HSE06 gives MgCd2Te3 [Cc, no. 9] (-0.5% uniaxial strain along [010]) an average electron effective mass of 0.14 m_e. r²SCAN predicts that Ag2GeS2Te [Imm2] has an average electron effective mass of 0.10 m_e. LDA+U gives SrMoTeO6 [P312, no. 149] (on the lattice of SrMnTeO6) (remark: doubtful) an average electron effective mass of 2.35 m_e. HSE06 gives Zn4SeTe2S [Cm, no. 8] (-0.8% uniaxial strain along [001]) an average electron effective mass of 0.16 m_e.